PBEsol gives InAl$_{2}$NAs$_{2}$ [Cm] (at p = 4 GPa) a volume of 18 Å³ per atom. r2SCAN gives RbInBr$_{6}$ [P1] a formation energy of -1.2 eV per atom. r2SCAN gives LaYMn$_{2}$Ru$_{2}$P$_{4}$ [C222] a volume of 16 Å³ per atom. PBEsol gives CdInAsS [R3m] (ε_[0001] = -0.75%, uniaxial) an energy relative to the unstrained cell of 0.495 meV/atom and a uniaxial stress, positive in tension of -0.587 GPa.